According to HISS, an O-containing As vacancy near the interface of Al2O3 on an As-terminated In0.5Ga0.5As(001) surface (1.1 Å into the In0.5Ga0.5As from interface 1, the upper As-terminated (001) face of In0.5Ga0.5As against Al2O3) (remark: one site in one model; not checked against measurements) has a binding energy (positive if bound) relative to a free O atom (charge +1 before and after) of 6.23 eV, a binding energy (positive if bound) relative to a free O atom (charge 0 before and after) of 6.15 eV and a binding energy (positive if bound) relative to a free O atom (Fermi level at the VBM of In0.5Ga0.5As) of 5.45 eV.
At the DFT (r2SCAN) level, an N vacancy with added O near the interface of SiO2 on Si3N4 (model 2) (0.0 Å into the amorphous Si3N4 from interface 1) (remark: one site in one model; its rebonding leaves an atom further out short of a bond; not checked against measurements) shows a binding energy (positive if bound) relative to a free O atom (charge +1 before and after) of 8.10 eV and a binding energy (positive if bound) relative to a free O atom (Fermi level at the VBM of amorphous Si3N4) of 8.10 eV.
At the DFT (r2SCAN) level, the oxygen–nitrogen-vacancy complex in the vicinity of the Si(001)–Si3N4 interface (2.1 Å into the amorphous Si3N4 from interface 1) (remark: one site in one model; includes a wider rearrangement of the stack; the defect moves or rebonds away from this site; not checked against measurements) shows a binding energy (positive if bound) relative to a free O atom (charge -1 before and after) of 9.67 eV, a binding energy (positive if bound) relative to a free O atom (Fermi level at mid-gap of Si) of 9.06 eV and a binding energy (positive if bound) relative to a free O atom (Fermi level at the CBM of Si) of 9.44 eV.
According to DFT (r2SCAN), an N vacancy with added O near the interface of Al2SiO5 on GaN(0001) (1.5 Å into the GaN from interface 1, the Ga face, (0001), of GaN against Al2SiO5) (remark: one site in one model; the defect moves or rebonds away from this site; includes a wider rearrangement of the stack; not checked against measurements) has a binding energy (positive if bound) relative to a free O atom (Fermi level at the VBM of GaN) of 3.99 eV and a binding energy (positive if bound) relative to a free O atom (Fermi level at mid-gap of GaN) of 6.35 eV.